compound & space group & theory & remark & formation energy per atom [eV atom⁻¹] \\
\hline
mercury gallium selenide & P$\bar{4}$2m, no. 111 & TM & - & -0.47 \\
Al$_{2}$NiPt & Cm, no. 8 & TPSS & doubtful: it includes the strain energy of another functional's geometry & -0.75 \\
Al$_{3}$As$_{6}$Ga$_{2}$In & P3m1, no. 156 & PET-OMat-S (machine-learned potential) & - & -0.37 \\
TaTiSi4 & Cm & rMS-RPBEl & doubtful: it includes the strain energy of another functional's geometry & -0.05 \\
Ag$_{2}$GaO$_{4}$ & I4$_{1}$/a, no. 88 & DFT-LDA & doubtful: it includes the strain energy of another functional's geometry & -0.75 \\
C$_{2}$NbZr$_{2}$ & C2/c, no. 15 & TM & doubtful: it includes the strain energy of another functional's geometry & -0.79 \\
LuTaO4 & I41/a & DFT (r2SCAN) & doubtful: two programs disagree under PBEsol & -3.51 \\
Ti2AlSb3 & P-4m2 & DFT (r2SCAN) & - & -0.41 \\
BaRaSe$_{2}$ & R$\bar{3}$m, no. 166 & PET-MAD-S 1.6 (machine-learned potential) & - & -2.32 \\
CoNi$_{2}$Pt$_{2}$ & I4mm, no. 107 & mBEEF & doubtful: it includes the strain energy of another functional's geometry & -0.12 \\
Cd2MgS2Te & I-4m2 & r2SCAN+rVV10 & - & -0.98 \\
ZrTi3N4O2 & Amm2 & MACE-MPA-0 (machine-learned potential) & - & -2.05 \\